[r2SCAN] one extra Mn atom in porous carbon-doped silicon oxide (SiCOH) with two methyl groups for each three Si, EF = (E_VBM + E_CBM)/2 (remark: not checked against measurements; the glass is a bond-switching model; a higher charge may be more stable; no lower charge was tried): minimum-energy charge state q = 0.00 e
[DD-PBE0 on HSE06 geometries] diamond cubic elemental silicon, cobalt interstitial, charge 0, spin 1/2, about D3d symmetry, nucleus: Si with 4 Si at 2.36 to 2.37 Å, 3.52 Å from the atom with the most spin, mean of 2 alike (remark: not HSE06's ground state): net spin within the atom's Voronoi cell = 0.002 electrons
[rev-vdW-DF2] AlH(acac) adsorbed on Al-terminated NiAl(100), acac: acetylacetonate: q_ads (Bader) = -1.67 e, work function change upon adsorption at one adsorbate per 1.0 nm² = -0.33 eV, top harmonic vibrational frequency of the adsorbed species = 3059 cm-1
[HSE06] O vacancy with 2 N in place of 2 O beside it near the interface of orthorhombic Hf0.5Zr0.5O2(100) on amorphous SiO2, located 0.3 Å inside the orthorhombic Hf0.5Zr0.5O2 layer from interface 1 (remark: one site in one model; shallow levels aren't counted; the defect moves or rebonds away from this site; includes a wider rearrangement of the stack; a more oxidized form may be more stable): favoured charge state with the Fermi level at the valence band edge of orthorhombic Hf0.5Zr0.5O2 = 6 e, stable charge state (EF at CBM of orthorhombic Hf0.5Zr0.5O2) = -2 e
[r2SCAN+rVV10] cobalt adatom on free-standing single-layer 1T-SnS2 (remark: the adatom has sunk in, nearly as a split interstitial; such values missed their lab check): ε(+/0) − Ev = 1.31 eV, Ec − ε(+/0) = 0.64 eV, charge-state transition energy E(+1/0) on the absolute vacuum scale = -5.80 eV
[r2SCAN ΔSCF on r2SCAN+rVV10 geometries] bixbyite-phase In2O3(111) after hydroxylation, with 3.4 OH/nm² in bridging positions, C atom (in C2H5O; bonded to 3 H and C) of the adsorbed product of the step OH* + EtOH → OEt* + H2O, surface coverage 0.56 nm⁻² (remark: not checked against measurements; the product may have lower forms): C 1s core-level shift relative to C bonded to 3 H and C in gas-phase EtOH = -1.52 eV, initial-state part of the C 1s shift (relative to C bonded to 3 H and C in gaseous EtOH) = -0.20 eV, final-state (screening) part of the C 1s shift (relative to C bonded to 3 H and C in gaseous EtOH) = -1.32 eV
[RPBE//rev-vdW-DF2] splitting of surface-bound SiH2Cl2 into surface-bound SiHCl2 and H on the Ni/Si-terminated (111) face of NiSi already carrying 6.9 adsorbed chlorine atoms per square nanometer, periodic surface cell of 1.16 square nanometres: apparent activation energy relative to the gas-phase reactant = 1.62 eV
[rev-vdW-DF2] Si(CH3)2(N(C(CH3)(NCH3))(CH3))(ads) → Si(CH3)(N(C(CH3)(NCH3))(CH3))(ads) + CH3(ads) on Co(0001) (remark: not checked against measurements): reaction energy relative to isolated adsorbed species, without coadsorbate interactions = -0.02 eV
[PBEsol on HSE06 geometries] beta-gallium sesquioxide (C2/m, #12), substitutional niobium on the gallium site, charge +1, spin 1/2, on the Ga site with 6 O at a mean 2.00 Å, about Cs symmetry, nucleus: Ga with 4 O at 1.82 to 1.85 Å, 3.35 Å from the atom with the most spin, mean of 2 alike: ⁶⁹Ga quadrupolar coupling constant CQ = 16.4 MHz, net spin within the atom's Voronoi cell = 0.005 electrons
[LAK on r2SCAN geometries] amorphous In-Ga-Zn oxide (In:Ga:Zn = 1:1:4), O atom (bonded to 1 Ga and 3 Zn; to 2 Ga and 2 Zn without the defect; 2.33 Å from the defect) at an O vacancy (charge +2; the missing O was bonded to 4 Zn; nearest metals Zn at 1.9 Å, Zn at 2.0 Å, Zn at 2.2 Å, Zn at 2.5 Å and Zn at 3.4 Å) (remark: such values missed their lab check; a learned potential made the glass; includes a lasting rearrangement of the glass): ¹⁷O quadrupolar coupling constant C_Q = -3.83 MHz
[r2SCAN] amorphous InZnO_x (In/Zn = 1/2), Zn atom (bonded to 5 O; 3.71 Å from the defect) at interstitial H (charge -1; as H on metal; nearest metals Zn at 1.6 Å, In at 1.8 Å, Zn at 2.3 Å, Zn at 3.3 Å and In at 3.4 Å) (remark: not checked against measurements; a learned potential made the glass; usually not the lowest form at this charge; without the cell's charged background, about 0.2 eV higher per unit of positive charge; with the core hole its sign may differ): initial-state Zn 1s core-level binding energy shift relative to the Zn average in the defect-free film = -0.30 eV, initial-state chemical shift of the Zn 1s XPS binding energy from the same atom's defect-free value = -0.14 eV
[RPBE//r2SCAN+rVV10] otherwise unpassivated Ge(001)-(2×1), reaction SiHCl2* → SiCl2* + H* (decomposition of an adsorbed fragment; the group's H moves to a surface Ge atom that is bonded to its site, and its Si atom bonds to a surface Ge atom that is bonded to its site) at neighbouring atoms of two dimers in one row (Ge-SiHCl2 and Ge-H), 2.56 nm² simulation cell (remark: r2SCAN+rVV10 missed its lab check on barriers; the reference surface relaxed to a lower form): activation energy Ea = 0.87 eV, reverse barrier height Eb,rev = 0.55 eV
[rev-vdW-DF2] zinc-blende ZnS(110), with one H2S for each top Zn, a third of them split into SH and H, band of the wag of SH2 bonded to Zn (mixed with the rock of SH2 bonded to Zn; the lower in wavenumber of 2 such; one mode per cell) at the reacting site after the step S-H* + HfCl4 → S-HfCl3* + HCl, 1.2 nm² cell (remark: not checked against measurements; the product may have lower forms): absolute IR intensity A per cell (E-field perpendicular to the surface) = 4.9 km/mol
[r2SCAN+rVV10] amorphous SiO2 with an areal OH density of 4.1 groups/nm², reaction O-H* + O-Sb(OEt)2* → (O)2Sb(OEt)* + EtOH (later ligand exchange; following O-H* + Sb(OEt)3 → O-Sb(OEt)2* + EtOH; the grafted Sb is bonded to one O of the surface), 1.45 nm² simulation cell (remark: one patch of a glass that a learned potential made): product-state bond length of the newly formed Sb–O bond = 2.00 Å
[rev-vdW-DF2] isolated rhenium adatom on an unsupported 2H-MoS2 monolayer: equilibrium charge state at midgap = 0.00 e
[r2SCAN on HSE06 geometries] sapphire (aluminum(III) oxide), substitutional manganese on the aluminum site, charge state 0, total spin 2, approximate point group C1: total aluminum spin population = 0.03 electrons, total manganese spin population = 3.68 electrons, total oxygen spin population = 0.29 electrons
[r2SCAN] additional B atom in a-Ru50Ta50, in one cell, at the most stable site, with nearby atoms Ru 2.11, Ru 2.14, Ru 2.19, Ru 2.31, Ta 2.37, Ta 2.46, Ta 2.55, Ta 2.80 Å away, without zero-point energy (remark: not checked against measurements; a learned potential made the glass): solution energy per atom at the lowest-energy site, referenced to α-rhombohedral B = -1.38 eV
[LC-ωPBE-D3(BJ)/SMD//B3LYP-D4] cleavage of the Zr–O bond by HF in water for the Zr(OH)3-OZr(OH)3 cluster model of ZrO2, no added explicit water, 1 mol L⁻¹ etchant, pathway initiated by coordination of the incoming group at the metal (remark: this method missed its lab check; the metal has fewer neighbors than in many solids, so may react far more easily than its film; the metal may hold too few waters; ωB97M-V's barriers on metals are below measured ones; forms with a further bridge, which can be much lower, were left out): overall free-energy barrier ΔG‡ (25 °C, largest climb from the reactants or any earlier minimum) = 60.5 kJ/mol, log₁₀(k_TST/s⁻¹) per bond (25 °C, [etchant] = 1 M) = 2.2
[DD-PBE0] Cl on O's site in amorphous In-Ga oxide (In:Ga = 1:2), at an O site originally bonded to Ga at 1.87 Å, Ga at 1.88 Å, Ga at 2.04 Å (remark: a learned potential made the glass; not checked against measurements; one site in one model): Fermi level, counted upwards from the conduction band minimum, at which the ion takes two electrons and parts into a neutral O vacancy and a distant ion (charge +1) = 0.17 eV
[r2SCAN] amorphous In-Ga-Zn-O (In:Ga:Zn = 1:2:1), O atom (bonded to 1 In, 2 Ga and 1 Zn; 3.56 Å from the defect) at interstitial H (charge +1; as a hydroxyl; nearest metals Ga at 2.3 Å, In at 2.6 Å, Ga at 2.8 Å, Ga at 2.8 Å and Ga at 2.9 Å) (remark: not checked against measurements; a learned potential made the glass; without the cell's charged background, about 0.2 eV higher per unit of positive charge; with the core hole its sign may differ): initial-state O 1s core-level binding energy shift relative to the O average in the defect-free film = 0.53 eV, initial-state chemical shift of the O 1s XPS binding energy from the same atom's defect-free value = 0.05 eV
[r2SCAN] Si in place of Hf at the (-111) twin boundary in m-HfO2, Hf-site substitution at 0.6 Å from the boundary plane, charge 0, 1.32 nm² per solute atom (remark: not checked against measurements): impurity segregation energy with respect to a substitutional lattice site in bulk HfO2 (negative if bound) = -0.47 eV
[r2SCAN] amorphous Ga-Zn oxide (Ga:Zn = 2:1), Ga atom (with a share of the trapped electrons; neighbours O at 1.87, 1.90 and 1.91 Å; nearest metal Ga at 2.41 Å; 2.29 Å from the defect) at interstitial H (charge -1; as a hydroxyl; nearest metals Ga at 2.3 Å, Zn at 2.5 Å, Ga at 2.7 Å, Zn at 2.8 Å and Ga at 2.9 Å) (remark: not checked against measurements; a learned potential made the glass; metals trap two of the electrons; without the cell's charged background, about 0.2 eV higher per unit of positive charge; with the core hole its sign may differ): initial-state Ga 1s core-level binding energy shift relative to the Ga average in the defect-free film = -0.28 eV, initial-state chemical shift of the Ga 1s XPS binding energy from the same atom's defect-free value = -0.23 eV
[HSE06 (relaxed in HSE06)] O-site Cl in amorphous In-Ga mixed oxide ([In]:[Ga] = 1:5), site: O, original bonds: O–Ga 1.83 Å, O–Ga 1.95 Å, O–Ga 1.95 Å (remark: a learned potential made the glass; not checked against measurements; one site in one model; includes a lasting rearrangement of the glass): Fermi level, counted upwards from the conduction band minimum, at which the ion takes two electrons and parts into a neutral O vacancy and a distant ion (charge +1) = 1.01 eV
[r2SCAN] HfO2 in the tetragonal P42/nmc structure with Ba replacing 6.25% of the cations, charge-balanced by vacancies on 3.12% of the O sites, εxx = εyy = +2% referred to the polar phase's (111) plane, this phase's own lowest-energy orientation, one SQS realization, Hf30Ba2O62 (remark: the same calculation in r2SCAN+rVV10 missed its lab check; the tetragonal cell is distorted, and is tetragonal only on average): energy above the polar Pca2_1 film = 10.5 meV per formula unit